{"compound": "isolated slab with 5 metal-atom layers built from bulk P42/nmc Hf0.5Zr0.5O2 in the (101) orientation", "system": "top and bottom each with 1 replacement(s) of one O by 2 Cl per 45 Å² cell, alternating atomic layers of Hf and Zr, (hkl) in the 3.6 × 3.6 × 5.2 Å setting", "method": "LDA on r2SCAN+rVV10 geometries", "remark": "not checked against measurements; the bare film is only metastable", "total-energy change per oxygen atom of the bare film replaced by 2 Cl, with uptake of HCl and release of H2O (exothermic if negative) [eV]": -2.273}
{"compound": "In_Hf defect near the interface between amorphous HfO2 and the amorphous In2O3 beneath it", "system": "interface 1, depth 5.4 Å into a-HfO2, 7 oxygen neighbors", "method": "HISS", "remark": "one site in one model; includes a wider rearrangement of the stack; involves a charge at which the stack's own anions bond to each other; the same calculation in HSE06 missed its lab check", "U_eff (q = 0) [eV]": -0.84}